Within HSE, a (100) slab of CaY2O2 (space group I4/mmm) (3.9 Å thick) is found to have a calculated energy band gap of 0.00 eV.

A (11-20) slab of Ti4C2AsP (space group P-6m2) (7.8 Å thick) was studied in HSE, where its calculated energy band gap equals 0.00 eV.